Calculated properties

Q: What does DD-r²SCAN give for a zinc-on-gallium substitution neighboring a missing nitrogen atom in hexagonal GaN (net magnetization 1 μB (q = +1), 0 μB (q = 0)) (remark: one charge is never the lowest (negative U); such barriers missed their lab check, and real ones can be far lower)?
A: The classical activation energy for electron capture at charge +1, from the CC diagram is 0.69 eV, the ΔEb for e⁻ capture (Marcus), initial charge state +1 is 0.72 eV and the Marcus hole-capture barrier, q = 0 is 0.01 eV.

Q: What does DD-r²SCAN give for Zn on Zr's site in monoclinic ZrO2 (P21/c) (net spin 1 μB at charge -1 and 0 μB at charge -2) (remark: one charge is never the lowest (negative U); the carrier changes its orbital on the way; such barriers missed their lab check, and real ones can be far lower)?
A: The classical activation energy for electron capture at charge -1, from the CC diagram is 1.64 eV and the ΔEb for e⁻ capture (Marcus), initial charge state -1 is 1.99 eV.

Task: estimate the DD-r²SCAN result for C on La's site in hexagonal La2O3 (P-3m1) (net spin 1 μB at charge -2 and 2 μB at charge -3, in a metastable form at charge -3) (remark: it has rearranged away from the named sites; one charge is never the lowest (negative U); the same atoms are lower as another defect; one vibration describes it poorly; from an extrapolated curve; such barriers missed their lab check, and real ones can be far lower).
Answer: classical activation energy for electron capture at charge -2, from the CC diagram 0.04 eV and ΔEb for e⁻ capture (Marcus), initial charge state -2 0.05 eV

Task: estimate the HISS result for a hafnium-on-indium substitution neighboring fluorine at an interstitial site in monoclinic InGaZnO4 (#10) (cation-ordered structure, In site coordinated by 6 O, average distance 2.19 Å, total magnetic moment 0 μB for q = +2 and 1 μB for q = +1) (remark: the same atoms are lower as another defect; a lower electronic state was found; such barriers missed their lab check, and real ones can be far lower).
Answer: classical hole-capture energy barrier from the crossing of the configuration-coordinate curves, initial charge +1 0.60 eV

Q: What does HISS give for Ir on Ti's site in rutile TiO2 (P42/mnm) (net spin 2 μB at charge +3 and 3 μB at charge +2) (remark: the spin is unsure; the carrier changes its orbital on the way; depends on the cell's size; the host also self-traps holes; from an extrapolated curve; such barriers missed their lab check, and real ones can be far lower)?
A: The classical hole-capture energy barrier from the crossing of the configuration-coordinate curves, initial charge +2 is 0.03 eV.

Task: estimate the HSE result for a copper-on-yttrium substitution in cubic Y2O3 (#206) (6-coordinate Y site, mean Y–O bond length 2.28 Å, spin-only moments 1 μB (charge -1) and 0 μB (charge -2)) (remark: it has rearranged away from the named sites; such barriers missed their lab check, and real ones can be far lower).
Answer: classical activation energy for electron capture at charge -1, from the CC diagram 0.09 eV and ΔEb for e⁻ capture (Marcus), initial charge state -1 0.05 eV

Task: estimate the DD-r²SCAN result for a gallium-on-arsenic antisite defect neighboring a missing arsenic atom in zinc-blende GaAs (spin-polarized, total moment 1 μB at charge state 0 and 0 μB at charge state -1, not the lowest-energy structure but a metastable one at charge state -1) (remark: such barriers missed their lab check, and real ones can be far lower).
Answer: classical activation energy for electron capture at charge 0, from the CC diagram 0.42 eV, ΔEb for e⁻ capture (Marcus), initial charge state 0 0.41 eV and Marcus hole-capture barrier, q = -1 0.17 eV

Q: What does HISS give for a silicon-on-aluminum substitution neighboring a missing nitrogen atom in 2H-AlN (spin-polarized, total moment 1 μB at charge state -1 and 0 μB at charge state -2, not the lowest-energy structure but a metastable one at charge state -1) (remark: one charge is never the lowest (negative U); such barriers missed their lab check, and real ones can be far lower)?
A: The classical activation energy for electron capture at charge -1, from the CC diagram is 0.11 eV and the ΔEb for e⁻ capture (Marcus), initial charge state -1 is 0.04 eV.